bare monoclinic HfO2(001), surface O atom (bonded to 2 Hf, and to Al of the adsorbate; 0.1 Å below the adsorbate-free surface's top heavy atom) beside intact adsorbed AlMe2(OiPr), coverage 0.95 per nm² by PBEsol ΔSCF on r²SCAN+rVV10 geometries (remark: its lab check passed, but had no case like this; the surface is metastable, as it has a lower form; at best metastable, as a reacted form is lower; a bond of the surface opens) => O 1s core-level binding energy (CLBE, from the surface's pre-adsorption vacuum level, aligned to one measured peak) 536.20 eV, binding energy offset of the oxygen 1s photoemission peak from the substrate's own peak 0.01 eV
(101) surface of α-cristobalite SiO₂ with 4.9 Q³ silanols/nm², band of the Si-O stretch of OH bonded to Si (mixed with the motion of the slab's own bonds; the lower in wavenumber of 2 such; 2 modes per cell) at the reacting site after the step O-H* + SiMe2(NMe2)2 → O-SiMe2(NMe2)* + HNMe2, 1.6 nm² supercell by rev-vdW-DF2 (remark: such values missed their lab check in r2SCAN+rVV10; the product may have lower forms) => intensity-weighted ⟨ν̃_harm⟩ 883 cm^-1